We ran DFT (r2SCAN) on rhombohedral Al8Zn9Na2 (R-3m) and found that its photon-energy span of the hyperbolic band is 0.00 eV, its chroma is 0.0, its lightness in CIE L*a*b* colour space is 92, its a* value is 0.00, its b* value is 0.0 and its smallest principal value of ħω_p is 4.40 eV.

We ran DFT (r2SCAN) on FeCo5Ga4 (P4/mmm) and found that its bulk modulus B_0 is 186 GPa.

When a (001)-oriented surface of tetragonal PtTa4P (P4/mcc) is calculated with DFT (r2SCAN), the electron work function is 4.38 eV.

We ran HSE06, on the structure from r²SCAN+U on Na4CrSbO6 (C2) and found that its high-frequency dielectric constant is 3.26.

When rhombohedral CoFe3YSb12 (R-3) is calculated with DFT (r2SCAN) (remark: the magnetic order is undecided), the largest site-resolved magnetic moment is 0.61 Bohr magnetons, the μ_0M_s is 0.00 T and the energy change from FM to the most stable non-FM ordering is 0.0 meV per magnetic atom.

We ran QSGW with the vertex on tetragonal HfBe4N4 (I4/m) and found that its bandgap E_g (QSGW + vertex) is 1.58 eV and its minimum direct band gap from QSGW with vertex corrections is 2.10 eV.

We ran a photodiode's simulation (drift-diffusion, with HSE06's gap and carriers and r²SCAN's spectrum) on triclinic In7BiSb2Te6 (P1) and found that its photodiode saturation current density is 17310.7 A/cm² and its quantum efficiency η at λ = 850 nm is 96 %.

When the (11-2) surface of Sr2PbTiO6 (P21/c) is calculated with DFT (r2SCAN), the surface energy is 1.05 J m-2.

When a (211)-oriented surface of zinc-blende MnS is calculated with DFT (r2SCAN), the surface energy is 0.86 J m-2.

We ran DFT (r2SCAN) on hexagonal Ga3Mg7 (P6_3mc) and found that its ratio of the second-largest to the largest principal plasma energy is 0.87, its solar absorptance of a flat surface is 21 %, its visible light transmission (VLT) at 10 nm film thickness is 18 %, its −ε_1/ε_2 at 300 nm is 2.45, its R(300 nm) is 79 % and its reflectivity difference ΔR between polarisations at λ = 300 nm is 2 points.

When the (001) surface of Ni2CrMoO8 (Amm2) is calculated with DFT (r2SCAN), the surface energy is 0.79 J m-2.

When Bi2O2S (Pnnm) is calculated with hybrid DFT (HSE06), the formation energy from the elements is -0.89 eV per atom.